First-principles data

r2SCAN+rVV10 predicts that 4L GaSe (AbbA/CaaC/AbbA/BaaB) (stacking listed bottom to top, anions in uppercase) (remark: not checked against measurements) has a layer-projected weight of the conduction band minimum (CBM) on layer 1 from the bottom of 19 %, a layer-projected weight of the conduction band minimum (CBM) on layer 2 from the bottom of 32 %, a layer-projected weight of the conduction band minimum (CBM) on layer 3 from the bottom of 31 % and a layer-projected weight of the conduction band minimum (CBM) on layer 4 from the bottom of 18 %.